DFT results

formula; space group; measured; theory; remark; formation energy per atom [eV atom⁻¹]
hexagonal titanium platinum silicide TiPtSi; P6₃mc; -; vdW-DF-cx; doubtful: it includes the strain energy of another functional's geometry; -0.95
Mg3Cd3HfO8; C2/m; -; r2SCAN+D3(BJ); doubtful: it includes the strain energy of another functional's geometry; -2.32
orthorhombic Cu₄AgIn intermetallic; Cmmm; -; HSE06; -; -0.01
monoclinic SnGeO₂; Pc; -; LDA; -; -1.46
orthorhombic magnesium cadmium oxide MgCd₃O₄; Cmmm; -; r2SCAN; -; -1.62
hexagonal MgLuZn intermetallic; P6̄2m; -; SevenNet-l3i5 (machine-learned potential); -; -0.25
GaSb3Se4Te2; R3m; -; r2SCAN+rVV10; -; -0.23
LiSbTe2; P4mm; -; BEEF-vdW; -; -0.42
tetragonal CsNaLiTaS₄; I4̄; -; r2SCAN; -; -1.42
tetragonal AgIr₇ intermetallic; P4/mmm; -; HSE06; -; 0.13
ilmenite-type ZnSiO3; R-3; ZnSiO3 (phase not stated): formation enthalpy -1262 kJ/mol, or -2.616 eV/atom; LDA; -; -2.55
monoclinic ZnAsS₃; C2/m; -; rVV10; -; -0.31